Simulation summary

Compound & System & Theory & Remark & C_Q (e²qQ/h) of ¹¹⁵In [MHz] \\
\hline
amorphous InGaZnO4 with a low mass density of 5.24 g cm⁻³ & In atom (bonded to 6 O at 2.11 to 2.37 Å), defect-free, quenched sample 1 & LAK on r2SCAN geometries & such values missed their lab check, which had only other elements; a learned potential made the glass & -140 \\